Calculated properties

Crystal & System & Functional & Remark & Result \\
\hline
wurtzite Ga$_{0.75}$Sc$_{0.25}$N with 4.17% B on the cation sublattice & fully relaxed, single Ga$_{34}$Sc$_{12}$B$_{2}$N$_{48}$ SQS, single domain & LDA & not checked against measurements & C$_{11}$ 309 GPa; C$_{12}$ 150 GPa; C$_{13}$ 128 GPa; C$_{33}$ 271 GPa; C$_{44}$ 82 GPa \\
polar orthorhombic (Pca21) ZrO2 with In on 3.12% of the cation sites and Nb on 3.12% of the cation sites & stress-free, one quasi-random Zr30InNbO64 cell, single domain, axis 1 the long one and 3 along the polarization as counted from fluorite & HSE06 & not checked against measurements & C$_{11}$ 329 GPa; C$_{22}$ 396 GPa; C$_{33}$ 390 GPa; C$_{23}$ 128 GPa; C$_{13}$ 92 GPa; C$_{12}$ 125 GPa \\
Sr-Zr co-doped wurtzite AlN with 25% Sr and 25% Zr on the cation sites & fully relaxed, single Al$_{24}$Sr$_{12}$Zr$_{12}$N$_{48}$ SQS, single domain & r2SCAN+rVV10 & not checked against measurements & C$_{11}$ 204 GPa; C$_{12}$ 116 GPa; C$_{13}$ 96 GPa; C$_{33}$ 140 GPa; C$_{44}$ 64 GPa \\
polar orthorhombic Hf$_{0.5}$Zr$_{0.5}$O$_{2}$ (space group 29) with cation-site Co at 3.12% and compensating O vacancies on 1.56% of the O sublattice & cell and ions relaxed to zero stress, single Zr$_{16}$Hf$_{15}$CoO$_{63}$ SQS cell, single-domain state, 1 along the long axis, 3 along P measured from the fluorite phase & LDA & not checked against measurements; the gap is narrow, which makes responses unsure & C$_{11}$ 386 GPa; C$_{22}$ 385 GPa; C$_{33}$ 381 GPa; C$_{23}$ 130 GPa; C$_{13}$ 126 GPa; C$_{12}$ 156 GPa \\
Zn-Ti co-doped wurtzite AlN with 8.33% Zn and 8.33% Ti on the cation sites & (0001) monodomain film, in-plane biaxial strain +1%, a single quasi-random Al$_{40}$Zn$_{4}$Ti$_{4}$N$_{48}$ configuration & LDA & not checked against measurements & C$_{11}$ 350 GPa; C$_{12}$ 137 GPa; C$_{13}$ 121 GPa; C$_{33}$ 288 GPa; C$_{44}$ 108 GPa \\
Zn-Si co-doped wurtzite GaN with 8.33% Zn and 8.33% Si on the cation sites & fully relaxed, single Ga$_{40}$Zn$_{4}$Si$_{4}$N$_{48}$ SQS, single domain & r2SCAN+rVV10 & not checked against measurements & C$_{11}$ 360 GPa; C$_{12}$ 136 GPa; C$_{13}$ 100 GPa; C$_{33}$ 395 GPa; C$_{44}$ 95 GPa \\
wurtzite AlN with Lu on 16.7% of the cation sites & (0001) film at -3% biaxial strain, one quasi-random Al40Lu8N48 cell, single domain & PBEsol & not checked against measurements & C$_{11}$ 347 GPa; C$_{12}$ 166 GPa; C$_{13}$ 127 GPa; C$_{33}$ 340 GPa; C$_{44}$ 77 GPa \\
polar orthorhombic (Pca21) Hf0.5Zr0.5O2 with Ti on 12.5% of the cation sites & (001) film at 0% biaxial strain, one quasi-random Hf14Zr14Ti4O64 cell, single domain, axis 1 the long one and 3 along the polarization as counted from fluorite & r2SCAN & not checked against measurements & C$_{11}$ 249 GPa; C$_{22}$ 373 GPa; C$_{33}$ 370 GPa; C$_{23}$ 109 GPa; C$_{13}$ 52 GPa; C$_{12}$ 85 GPa \\